Simulation summary

bare TiN(100), C atom (bonded to O and Ru, and to Ti of the surface) of intact adsorbed tricarbonyl(1,3-cyclohexadiene)ruthenium, coverage 0.86 per nm² | RPBE ΔSCF on r2SCAN+rVV10 geometries (remark: its lab check passed, but had no case like this) | Fermi-referenced C 1s XPS binding energy calibrated to a single measured peak: 284.85 eV
BCl₃_ads on tungsten (110) | detailed balance with unit sticking on optB88-vdW//rev-vdW-DF2 (remark: the same calculation in rev-vdW-DF2 missed its lab check on binding energies) | log10 k_des(200 °C) in s⁻¹: -4.1 | log10 k_des(300 °C) in s⁻¹: -0.5 | log10 k_des(400 °C) in s⁻¹: 2.0
gas-phase electron-impact dissociative ionization Os(OH)₄ + e⁻ → OH⁺ + Os(OH)₃ + 2e⁻ | PBE0-D3(BJ)//ωB97X-D3(BJ) (remark: not checked against measurements; a ground state's spin is unsure) | minimum energy thermochemically required for the reaction at 0 K: 16.04 eV
gas-phase reaction ZnMe2(NH3) → ZnMe2 + NH3 | CCSD(T)//PBE0-D3(BJ) (remark: not checked against measurements) | bond dissociation enthalpy (BDE) at 298 K: 27.4 kJ/mol
amorphous indium-zinc oxide (1:3 In:Zn), In atom (bonded to 5 O; to 6 O without the defect; 2.66 Å from the defect) at an O vacancy (charge +2; the missing O was bonded to 2 In and 2 Zn; nearest metals In at 2.2 Å, Zn at 2.5 Å, Zn at 2.5 Å, In at 2.7 Å and In at 3.2 Å) | LAK on r2SCAN geometries (remark: such values missed their lab check, which had only other elements; a learned potential made the glass) | QCC C_Q for In-115: -225 MHz
bond scission of adsorbed Al(CH₃)F that gives Al(CH₃)* and F* on molybdenum (110) | rev-vdW-DF2 (remark: this method puts whole depositions too far uphill) | ΔE_r (each adsorbed species calculated separately): 0.15 eV
monoclinic HfO2 (P21/c), P on O's site, threefold O site, charge +5, P relaxed off the site, like an interstitial beside a vacancy | PBEsol | minimum principal value of the onsite force-constant tensor Φ_ii of the phosphorus atom: 32.9 eV/Å² | P self-force constant in the principal direction of intermediate stiffness: 36.0 eV/Å² | P self-force constant along the stiffest principal axis: 45.4 eV/Å²
amorphous In-Ga-Zn oxide (In:Ga:Zn = 1:3:2), O atom (neighbours Ga at 1.86 Å (which has 3 O), Zn at 2.00 Å (4 O), Zn at 2.10 Å (5 O), In at 2.19 Å (5 O); 2.54 Å from the defect) at an O vacancy (charge +1; the missing O was bonded to 2 Ga and 1 Zn; nearest metals Ga at 1.8 Å, Ga at 1.8 Å, Zn at 2.1 Å, Ga at 2.9 Å and Zn at 3.5 Å) | HSE06 on r2SCAN geometries (remark: not checked against measurements; a learned potential made the glass; this form is never the stable one in HSE06) | Fermi contact coupling A_iso of ¹⁷O: -29.0 MHz | principal value of A(¹⁷O) with the smallest magnitude: -14.3 MHz | ¹⁷O hyperfine principal value (intermediate in magnitude): -14.4 MHz | largest-magnitude ¹⁷O A-tensor principal component: -58.3 MHz
cyclo-CH(CH₂CH₃)CH₂CH₂CH₂CH₂ adsorption structure on Ni(111) | detailed balance with unit sticking on rev-vdW-DF2 (remark: this method missed its lab check on binding energies) | log10 k_des(200 °C) in s⁻¹: 8.9 | log10 k_des(300 °C) in s⁻¹: 10.3 | log10 k_des(400 °C) in s⁻¹: 11.2
bixbyite In₂O₃, Al replacing In, most stable configuration of each charge state | r2SCAN (remark: its two charges lie on unlike sites or axes; one charge would lose its carrier to a band; not checked against measurements) | (+/0) charge transition level above the VBM: -0.18 eV | pressure coefficient of ε(+1/0) − E_V: -11 meV/GPa | pressure coefficient of E_C − ε(+1/0): 45 meV/GPa
amorphous In-Ga-Zn oxide (In:Ga:Zn = 10:1:1), O atom (neighbours In at 2.06 Å (which has 5 O), In at 2.08 Å (6 O), In at 2.13 Å (5 O)), defect-free, quenched sample 1, 1 eV broadening, energy scale calibrated to ZnO's measured peak | r2SCAN with a full core hole (remark: such values missed their lab check; a learned potential made the glass) | E_onset (O K-edge, σ = 0.25 Mb): 531.47 eV | O K-edge XAS centroid (528–548 eV): 538.61 eV | location of the 1st of 3 maxima in the O K-edge absorption cross-section: 533.3 eV | O K-edge XAS peak position (peak 2 of 3): 538.6 eV | oxygen K-edge NEXAFS peak position (3rd peak out of 3): 544.0 eV
wz-Al₀.₆₇Sc₀.₃₃N with O impurities on 6.25% of anion lattice sites, compensated by vacancies on 2.08% of cation lattice sites, fully relaxed Al₃₁Sc₁₆N₄₅O₃ supercell, one special quasi-random structure | LDA (remark: not checked against measurements) | lattice constant a: 3.246 Å | unit-cell parameter c: 4.925 Å
bare amorphous InGaZnO4, C atom (bonded to 3 H and C) of intact adsorbed Pt(MeCp)Me3, coverage 0.86 per nm² | r2SCAN ΔSCF on r2SCAN+rVV10 geometries (remark: not checked against measurements; one small patch, and a learned potential made the glass) | core-level C 1s binding-energy shift (relative to C bonded to 3 H and C in gaseous Pt(MeCp)Me3): 0.33 eV | initial-state part of the C 1s shift (relative to C bonded to 3 H and C in gaseous Pt(MeCp)Me3): 1.46 eV | final-state (screening) part of the C 1s shift (relative to C bonded to 3 H and C in gaseous Pt(MeCp)Me3): -1.13 eV
gaseous WI⁻, quintet, anion of: tungsten monoiodide | B2GP-PLYP-D3(BJ)//ωB97X-D3(BJ) (remark: a ground state's spin is unsure) | electronic energy of the septet state with respect to the quintet state: 0.13 eV
AlCl₃(ads) on diamond(111) with one C–H bond per topmost C atom, molecular adsorption, coverage 1.14 nm⁻² | rev-vdW-DF2//r2SCAN+rVV10 (remark: not checked against measurements; counts from the monomer, though the vapour can be largely dimers) | E_slab+ads − E_slab − E_ads,free: -0.41 eV
4H-SiC(0001), with one OH on each top Si atom, ordered monolayer of the silanetriol C8H20O3Si (O-H* + R-Si(OH)3 → O-Si(OH)2R* + H2O, R = octyl), packing density 4.07 molecules/nm², 1 per supercell | optB88-vdW on rev-vdW-DF2 geometries (remark: this kind of calculation missed its lab check; on the hexagonally stacked one of this polytype's two terraces; such changes were mostly too negative; the silanes aren't cross-linked) | work function shift ΔΦ on coating (vacuum-level step, excluding band bending): 0.40 eV
MgO, S replacing O, most stable configuration of each charge state | r2SCAN (remark: not checked against measurements) | relaxation volume in charge state +1 with the Fermi level at the valence band maximum: 16.6 Å³ | relaxation volume in charge state +1 with the Fermi level at the conduction band minimum: 26.4 Å³
pseudomorphic Pd film on Ir(110) | RPBE (remark: the same calculation in r2SCAN+rVV10 missed its lab check on wetting; this method wrongly makes the bulk metal magnetic) | energy cost per film atom of growing monolayer 1 from strain-free bulk metal (negative when wetting is favoured): -0.61 eV | film growth energy per atom for monolayer 2, referenced to the relaxed bulk metal: -0.14 eV | film growth energy per atom for monolayer 3, referenced to the relaxed bulk metal: 0.08 eV | formation energy of the first monolayer per unit area, from the bulk metal and the bare substrate: -0.92 J/m²
(101) surface of α-cristobalite SiO₂ with a single-silanol density of 4.9 nm⁻², C atom (in C4H9AlO; bonded to O and 2 C) of the adsorbed product of the step O-AlMe(OiPr)* + H → O-AlMe(OCMe2)* + H2 (earlier: AlMe2(OiPr) monomer binds at O-H and loses Me as CH4), coverage 0.61 × 10¹⁴ cm⁻² | r2SCAN ΔSCF on r2SCAN+rVV10 geometries (remark: not checked against measurements; the product may have lower forms; about the mean of a spin-split line) | C 1s core-level shift with respect to C bound to H, O and 2 C in gas-phase dimethylaluminum isopropoxide: -0.52 eV | initial-state part of the C 1s shift (relative to C bonded to H, O and 2 C in gaseous AlMe2(OiPr)): -0.01 eV | final-state (screening) part of the C 1s shift (relative to C bonded to H, O and 2 C in gaseous AlMe2(OiPr)): -0.51 eV
alpha-Al₂O₃, H interstitial, q = -1, defect density 1×10²⁰ cm⁻³, without phonon-carrier scattering, orientational average | r2SCAN + T-matrix and Boltzmann transport (remark: this method missed its lab check on dopants that give free carriers; the defect's scattering is probably a little low) | suppression of the phonon thermal conductivity at 300 K: 14 % | Δ(1/κ) at 300 K: 4.3 m K/kW
pseudomorphic Hf on bare TaC(100), 2 monolayers | r2SCAN+rVV10 | WF: 4.23 eV | shortest adlayer–C(substrate) interatomic distance, first adlayer: 2.28 Å | surface-layer spin moment per atom, magnitude, from Hirshfeld analysis: 0.54 Bohr magnetons | d-band center of the topmost atomic layer (E_F = 0): 1.77 eV
the aqueous cleavage of the Sn-O bond of Sn(CH3)(OH)2-OSn(OH)2CH3 (a cluster model of a tin-oxo resist) by H3PO4, 3 further explicit waters, etchant at 1 mol/L, a path on which the metal first binds the new group | LC-ωPBE-D3(BJ)/SMD//B3LYP-D4 (remark: this method missed its lab check; the metal has fewer neighbors than in many solids, so may react far more easily than its film; the metal may hold too few waters; ωB97M-V's barriers on metals are below measured ones; forms with a further bridge, which can be much lower, were left out) | largest free energy barrier at 25 °C measured from the reactants or any preceding on- or off-pathway minimum: 26.0 kJ/mol | log10 of the Eyring rate constant per bond (s⁻¹) at 25 °C and 1 M etchant: 8.2
SiH3(NEt2) adsorbed on bare cubic TaN(100), distorted, molecular adsorption, coverage 0.65 nm⁻² | rev-vdW-DF2 (remark: the thin slab distorts; the surface is metastable, as it has a lower form; at best metastable, as a reacted form is lower in r2SCAN+rVV10) | minimum Si-N distance between adsorbate Si and surface N: 1.76 Å
monoclinic Ga₂O₃, Ag replacing Ga, most stable configuration of each charge state | HSE06 (remark: not checked against measurements) | relaxation volume in charge state +1 with the Fermi level at the valence band maximum: 4.6 Å³ | relaxation volume in charge state +1 with the Fermi level at the conduction band minimum: 12.0 Å³
amorphous Ga-Zn oxide (Ga:Zn = 1:5), Zn atom (neighbours O at 1.93, 1.97 and 2.03 Å; nearest metal Zn at 2.80 Å; 1.5 Å from the defect) with the most spin in its sphere at an O vacancy (charge +1; the missing O was bonded to 4 Zn; nearest metals Zn at 1.5 Å, Zn at 2.0 Å, Zn at 2.0 Å, Zn at 2.9 Å and Zn at 3.5 Å) | HSE06 on r2SCAN geometries (remark: not checked against measurements; a learned potential made the glass; the isotropic part lacks core polarization; this form is never the stable one in HSE06) | zinc-67 isotropic hyperfine constant: 153 MHz | principal value of A(⁶⁷Zn) with the smallest magnitude: 141 MHz | principal ⁶⁷Zn hyperfine coupling constant of intermediate magnitude: 146 MHz | ⁶⁷Zn hyperfine coupling A_zz (largest-magnitude principal value): 171 MHz
(011̄2) face of α-AlF₃ after addition of one AlF₃ formula unit, reaction Al* + 3 F* + 3 Sn(acac)2(g) → Al(acac)3(g) + 3 SnF(acac)(g) at the added Al atom (originally bonded to 5 F), 1.92 nm² slab cell | HSE06-D3(BJ)//r2SCAN+rVV10 (remark: r2SCAN+rVV10 missed its lab check on which materials etch) | overall reaction energy, normalised to the number of atoms removed: 1.33 eV
first transition state in the aqueous cleavage of the Si-O bond of Si(OH)3-OTi(OH)3 (a cluster model of a silicate of Ti) by HF, 3 further explicit waters, etchant at 1 mol/L, associative path; at this point: Si-F forms | B3LYP-D4/C-PCM | internuclear distance of the scissile Si–O bond to the leaving group: 1.655 Å | magnitude of the imaginary wavenumber: 177 cm⁻¹ | internuclear distance of the nascent Si–F bond: 2.116 Å | entering group–reaction centre–leaving group angle: 84 degrees
gas-phase dissociative electron attachment e⁻ + InMe(NMe3) → In(NMe3)⁻ + CH3 | ωB97M-V//ωB97X-D3(BJ) (remark: not checked against measurements) | minimum energy thermochemically required for the reaction at 0 K: 2.37 eV
amorphous indium gallium zinc oxide with an atomic ratio of In:Ga:Zn = 5:1:6, Ga atom (bonded to 4 O; 3.70 Å from the defect) at an O vacancy holding one H (charge +1; as H on metal; the missing O was bonded to 2 In and 2 Zn; nearest metals Zn at 2.0 Å, In at 2.2 Å, Zn at 2.2 Å, In at 2.3 Å and Ga at 3.7 Å) | r2SCAN (remark: not checked against measurements; a learned potential made the glass; without the cell's charged background, about 0.2 eV higher per unit of positive charge; with the core hole its sign may differ) | Ga 1s BE shift (initial state only) vs. mean Ga BE of the defect-free film: 0.03 eV | defect-induced initial-state shift in the Ga 1s binding energy of the same atom: 0.12 eV
Lu/Nb co-substituted ZrO₂ (monoclinic, P21/c) with cation fractions of 6.25% and 6.25%, respectively, fully relaxed Zr₂₈Lu₂Nb₂O₆₄ supercell, one special quasi-random structure | r2SCAN+rVV10 | CN_eff(O): 3.4 | mean interatomic distance from O to its bonded neighbors: 2.138 Å
Si₂₂C₂₂O₃₃H₆₆ supercell representing low-k OSG (SiCOH) with one terminal methyl per Si, one CO molecule, at the migration bottleneck of one glass model, centred 1.75 Å from the nearest atom before gas insertion, tightest contact 2.43 Å from guest C to host H | r2SCAN on r2SCAN+rVV10 geometries (remark: not checked against measurements; the glass is a bond-switching model; what the saddle joins is unconfirmed; the top is approximate, as no saddle converged) | gas permeation barrier, taken as the maximum insertion energy along the easiest path through the glass with respect to the free gas: 0.23 eV | diffusion barrier (highest point on the lowest-barrier path through the glass, relative to the lowest-energy site): 0.26 eV
the 180° domain wall on (010) in polar orthorhombic (Pca21) ZrO2, with the tetragonal pattern reversed and the polar layers shifted by half a cell, strained across the polar axis by 0% along a and -1.5% along b | LDA on r2SCAN+rVV10 geometries (remark: not checked against measurements) | E_DW: 251.8 mJ/m² | wall-migration barrier for the entire wall advancing one step, each O staying in its own cation tetrahedron: 369.1 mJ/m²